DFT results

crystal	case	functional	result
gaseous [SnI4]2	-	PBE0-D3(BJ)	Sn-I bond length (central atom to ligand) 2.664 Å; intrinsic atomic orbital partial charge on the central tin 0.62 e; Q_Bader of the central Sn 1.32 e; intramolecular distance between the two central atoms 5.599 Å
gaseous SnI4	name: tin tetraiodide	ωB97X-D3(BJ)	Sn–I distance (center to ligand) 2.615 Å; smallest I–Sn–I valence angle 109 °; largest angle subtended at Sn by two I atoms 110 °
gaseous SnI⁻	triplet, anion of: tin monoiodide	ωB97X-D3(BJ)	interatomic distance d(Sn-I) 2.827 Å